Computed values

compound & space group & system & functional & remark & result \\
\hline
FeNi2Ge & P4/mmm & Bi substituting for Ge, 25% Bi & r²SCAN+rVV10 & not the ground state & mean density of states in a window of roughly ±0.4 eV centred on E_F 0.620 states/eV per atom; spin polarization around the Fermi energy -26.37 %; net magnetic moment of the simulation cell (spin only) 13.34 Bohr magnetons; maximum spin magnetic moment on a single atom 2.716 Bohr magnetons \\
Ti2PdZn & P4/mmm & Pt substituting for Pd, under -1% of biaxial strain in the (001) plane, 1 in 8 & DFT (PBEsol) & - & mean density of states in a window of roughly ±0.4 eV centred on E_F 1.062 states/eV per atom \\
NbTi7Si8 & Pmmm & Hf substituting for Ti (site 2 of 5), 1 in 14 & DFT (PBE) & - & mean density of states in a window of roughly ±0.4 eV centred on E_F 0.624 states/eV per atom \\
trigonal NbVC & No. 156 & - & r²SCAN+rVV10 & - & mean density of states in a window of roughly ±0.4 eV centred on E_F 0.538 states/eV per atom \\
trigonal Nb₃RuN₄ & No. 156 & point defect Sn_Nb (site 1 of 3), 8.33% Sn-doped, under -0.75% (0001) epitaxial strain & DFT (PBEsol) & - & mean density of states in a window of roughly ±0.4 eV centred on E_F 0.415 states/eV per atom \\
rock-salt vanadium monocarbide & - & point defect Oᵢ×, 32-atom simulation cell & RPBE+U & - & mean density of states in a window of roughly ±0.4 eV centred on E_F 0.461 states/eV per atom \\
B2 NiGa & Pm-3m & neutral Ni vacancy, 32-atom cell & DFT (LDA) & - & mean density of states in a window of roughly ±0.4 eV centred on E_F 0.480 states/eV per atom \\
phi-AgIn₂ & No. 140 & point defect Cd_In, 25% Cd doping & DFT (r2SCAN) & - & mean density of states in a window of roughly ±0.4 eV centred on E_F 0.367 states/eV per atom \\